Simulation summary

r²SCAN ΔSCF on r²SCAN+rVV10 geometries predicts that a Cl atom (bonded to Hf; Cl-Hf 2.32 Å; one of 2 alike) of intact adsorbed HfCl4 on amorphous SiO2 with 4.1 Si-CH3 per nm² (coverage 0.69 per nm²) (remark: not checked against measurements; one small patch, and a learned potential made the glass; at best metastable, as a reacted form is lower) has a Cl 2p3/2 binding energy shift relative to Cl bonded to Hf in gas-phase HfCl4 of -2.46 eV, an initial-state part of BE(Cl 2p3/2) − BE(2p3/2 of Hf-bonded Cl in HfCl4 gas) of -1.74 eV and a final-state contribution to the Cl 2p3/2 core-level shift relative to Cl bonded to Hf in gas-phase HfCl4 of -0.72 eV. RPBE ΔSCF on r²SCAN+rVV10 geometries predicts that a Cl atom (bonded to Mo, and to Ru of the surface) of intact adsorbed MoOCl4 on 0.25 ML O(hcp)/Ru(0001)-(2×2) (θ = 0.99 nm⁻²) (remark: not checked against measurements; at best metastable, as a reacted form is lower) has a ΔBE(Cl 2p3/2) vs. Cl bonded to Mo in MoOCl4(g) (adsorbate-free surface work function Φ added) of -2.69 eV.